The (110) surface of Hf₅Te₄ [#87] (slab: large) was studied in learned potential, on a structure that it relaxed and DFT didn't, where its adsorption energy of H by a learned potential, on a structure that it relaxed and DFT didn't equals -0.30 eV.